Calculated properties

GGA-PBE run on Cu6S5Te (P3m1) finished: density = 4.885 g/cm³, ⟨dNN⟩ = 2.282 Å, unit-cell parameter a = 3.676 Å, c lattice constant = 19.44 Å, average nearest-neighbor distance at the 4-coordinate Cu site = 2.322 Å